Simulation summary

According to DFT-PBEsol, Pd$_4$Te$_5$Se$_3$ (R3) has a formation energy of -0.32 eV per atom.
At the SevenNet-l3i5 (machine-learned potential) level, α-Li$_2$O shows a formation energy of -1.82 eV per atom. When Li2O (Fm-3m) is measured, the formation enthalpy is -2.066 eV/atom (cubic, 298.15 K).
At the DFT-PBE level, K2NaLiAu4S4 (Imm2) shows a formation energy of -0.69 eV per atom.
According to DFT-r2SCAN, W$_3$MoGe$_2$Si$_6$ (Imm2) has a formation energy of -0.22 eV per atom.
At the DFT-PBEsol level, rutile TiO2 (P42/mnm) (remark: doubtful: it includes the strain energy of another functional's geometry) shows a formation energy of -3.13 eV per atom. Measurements on it find a formation enthalpy of -3.15 eV/atom (rutile).
According to DFT-PBE, CaMgO$_4$ (P2$_1$/c) (remark: doubtful: it includes the strain energy of another functional's geometry) has a formation energy of -1.81 eV per atom.
According to PET-MAD-S 1.6 (machine-learned potential), AlIn$_2$F$_9$ (P$\bar{3}$m1) has a formation energy of -3.15 eV per atom.
At the PBEsol+D3(BJ) level, In$_3$Ga$_3$S$_2$Se$_4$ (Cm) (remark: doubtful: it includes the strain energy of another functional's geometry) shows a formation energy of -0.54 eV per atom.
According to DFT-PBEsol, α-Al$_2$O$_3$ has a formation energy of -3.10 eV per atom. As measured, Al2O3 (R-3c) has a formation enthalpy of -399 kcal/mol, or -3.46 eV/atom (α, 298 K).
According to DFT-PBEsol, Li$_4$Ge$_4$TaNb$_3$O$_{20}$ (Pm) (remark: doubtful: it includes the strain energy of another functional's geometry) has a formation energy of -2.32 eV per atom.
At the DFT-PBEsol level, MgCdSn$_2$O$_6$ (R3) shows a formation energy of -1.83 eV per atom.
According to DFT-PBEsol, Sn$_3$GeO$_8$ (I$\bar{4}$2m) (remark: doubtful: it includes the strain energy of another functional's geometry) has a formation energy of -1.62 eV per atom.